Simulation summary

formula & system & method & result \\
\hline
NH$_{2}$NH adsorbate on Ru(0001) predosed with 1.3 hfac per square nanometre & 1.59 nm² cell, hfac: hexafluoroacetylacetonate & rev-vdW-DF2 & net charge of the adsorbed species by Bader analysis -0.18 e; work function change upon adsorption, ΔΦ -0.36 eV; largest harmonic frequency of the adsorbed species 3332 cm-1 \\
W(CO)$_{6}$/Si(111):Cl, with each top-layer Si bonded to a single Cl & non-dissociative adsorption, θ = 0.87 nm⁻² & r2SCAN+rVV10 & net charge of the adsorbed species by Bader partitioning -0.01 e; shift in the local vacuum level above the surface upon adsorption 0.01 eV \\